Calculated properties

Sc4Al3GaO12 [R3, #146] by DFT (PBEsol) => density 4.248 g/cm³, mean distance to the nearest neighbour 1.955 Å, lattice constant a 5.088 Å, lattice constant c 27.32 Å, mean distance from Al to its 6 nearest neighbours 1.952 Å, mean distance from Ga to its 6 nearest neighbours 2.028 Å
InScGa2O6 [R3, #146] by DFT (PBEsol) => density 6.029 g/cm³, mean distance to the nearest neighbour 1.976 Å, lattice constant a 5.186 Å, lattice constant c 14.02 Å, mean distance from Ga to its 6 nearest neighbours 2.011 Å, mean distance from Sc to its 6 nearest neighbours 2.118 Å
Si8Ge7C [Pm, #6] by DFT (PBE) => density 3.767 g/cm³, mean distance to the nearest neighbour 2.284 Å, lattice constant a 6.692 Å, lattice constant b 3.875 Å, lattice constant c 12.67 Å, β of the conventional cell 90.23 °
Mg2Cd2Se3S [Cm, #8] by DFT (PBEsol) => density 4.292 g/cm³, mean distance to the nearest neighbour 2.531 Å, lattice constant a 15.46 Å, lattice constant b 4.218 Å, lattice constant c 7.300 Å, β of the conventional cell 118.1 °
Ge7C [P-43m, #215] by DFT (PBE) => density 5.250 g/cm³, mean distance to the nearest neighbour 2.256 Å, lattice constant a 5.481 Å, mean distance from C to its 4 nearest neighbours 2.131 Å, mean distance from Ge to its 4 nearest neighbours 2.417 Å
Na12O4BrClI2 [I4/mmm, #139] by DFT (PBE) => density 2.913 g/cm³, mean distance to the nearest neighbour 2.507 Å, lattice constant a 6.588 Å, lattice constant c 18.63 Å, mean distance from Br to its 12 nearest neighbours 3.260 Å, mean distance from Cl to its 12 nearest neighbours 3.246 Å
Zr4Nb2SiCN4 [Cm, #8] by DFT (PBEsol) => density 6.608 g/cm³, mean distance to the nearest neighbour 2.194 Å, lattice constant a 10.82 Å, lattice constant b 6.010 Å, lattice constant c 5.807 Å, β of the conventional cell 120.6 °
SiGe3N4O2 [P1, #1] by DFT (PBEsol) => density 4.155 g/cm³, mean distance to the nearest neighbour 1.735 Å, lattice constant a 5.058 Å, lattice constant b 5.430 Å, lattice constant c 5.434 Å, mean distance from Si to its 4 nearest neighbours 1.708 Å
Ni6PGa2 [P-62m, #189] by DFT (PBE) => density 8.158 g/cm³, mean distance to the nearest neighbour 2.318 Å, lattice constant a 6.307 Å, lattice constant c 3.088 Å, mean distance from Ga to its 9 nearest neighbours 2.470 Å
Ge5C7 [Cm, #8] by r2SCAN meta-GGA => density 5.030 g/cm³, mean distance to the nearest neighbour 1.758 Å, lattice constant a 13.47 Å, lattice constant b 2.853 Å, lattice constant c 7.813 Å, β of the conventional cell 100.4 °
HfSn2GeO8 [P-1, #2] by DFT-LDA => density 7.564 g/cm³, mean distance to the nearest neighbour 1.954 Å, lattice constant a 4.685 Å, lattice constant b 5.581 Å, lattice constant c 5.588 Å, mean distance from Sn to its 6 nearest neighbours 2.055 Å
Y2AsPO8 [I-4m2, #119] by DFT (PBE) => density 4.409 g/cm³, mean distance to the nearest neighbour 1.751 Å, lattice constant a 7.069 Å, lattice constant c 6.205 Å, mean distance from As to its 4 nearest neighbours 1.712 Å, mean distance from P to its 4 nearest neighbours 1.561 Å
Ti6AlTlN2 [Fm-3m] by DFT (PBE) => density 6.247 g/cm³, mean distance to the nearest neighbour 2.259 Å, lattice constant a 8.345 Å, mean distance from Tl to its 12 nearest neighbours 2.950 Å, mean distance from Al to its 12 nearest neighbours 2.950 Å
WTeCr2O12 [P4, #75] by DFT (PBEsol) => density 5.201 g/cm³, mean distance to the nearest neighbour 1.765 Å, lattice constant a 5.015 Å, lattice constant c 7.712 Å, mean distance from Cr to its 6 nearest neighbours 1.840 Å
FeIrCo12 [R-3, #148] by DFT (PBEsol) => density 10.53 g/cm³, mean distance to the nearest neighbour 2.436 Å, lattice constant a 6.555 Å, lattice constant c 12.15 Å, mean distance from Ir to its 12 nearest neighbours 2.508 Å, mean distance from Fe to its 12 nearest neighbours 2.476 Å
Bi4Sb4TeSe11 [Pm, #6] by PBE+D3(BJ) => density 6.964 g/cm³, mean distance to the nearest neighbour 2.872 Å, lattice constant a 7.111 Å, lattice constant b 4.104 Å, lattice constant c 19.10 Å, β of the conventional cell 97.18 °
MgAg [C2/m, #12] by DFT (PBE) => density 5.838 g/cm³, mean distance to the nearest neighbour 2.869 Å, lattice constant a 10.24 Å, lattice constant b 3.238 Å, lattice constant c 4.787 Å, β of the conventional cell 108.6 ° [experiment: MgAg (beta', Pm-3m): density 6.07 g/cm³ (single crystal, 200 K)]
NaGaTe2 [I-42d, #122] by DFT (PBEsol) => density 4.380 g/cm³, mean distance to the nearest neighbour 2.736 Å, lattice constant a 7.174 Å, lattice constant c 10.25 Å, mean distance from Na to its 4 nearest neighbours 3.102 Å
Mg3SiO5 [P4/nmm, #129] by DFT (PBE) => density 3.115 g/cm³, mean distance to the nearest neighbour 1.813 Å, lattice constant a 6.462 Å, lattice constant c 4.622 Å, mean distance from Mg to its 5 nearest neighbours 2.116 Å
Si3C [Imm2] by r2SCAN meta-GGA => density 2.692 g/cm³, mean distance to the nearest neighbour 1.930 Å, lattice constant a 3.397 Å, lattice constant b 11.54 Å, lattice constant c 6.056 Å, mean distance from Si to its 4 nearest neighbours 2.197 Å
SnGe3Te4 [Pm-3m, #221] by DFT (PBEsol) => density 6.487 g/cm³, mean distance to the nearest neighbour 3.004 Å, lattice constant a 6.008 Å, mean distance from Sn to its 6 nearest neighbours 3.004 Å, mean distance from Ge to its 6 nearest neighbours 3.004 Å
LuCuAuIn [F-43m, #216] by DFT (PBEsol) => density 12.42 g/cm³, mean distance to the nearest neighbour 2.880 Å, lattice constant a 6.652 Å, mean distance from Au to its 8 nearest neighbours 2.880 Å, mean distance from Cu to its 8 nearest neighbours 2.880 Å
AlGa2B3N3P3 [P-62m] by PBE+D3(BJ) => density 3.161 g/cm³, mean distance to the nearest neighbour 1.830 Å, lattice constant a 5.517 Å, lattice constant c 6.652 Å, mean distance from Al to its 3 nearest neighbours 1.803 Å, mean distance from Ga to its 3 nearest neighbours 1.857 Å
ZrGeSi4O12 [C222] by DFT (PBEsol) => density 2.732 g/cm³, mean distance to the nearest neighbour 1.644 Å, lattice constant a 5.167 Å, lattice constant b 9.410 Å, lattice constant c 11.71 Å, mean distance from Zr to its 4 nearest neighbours 1.938 Å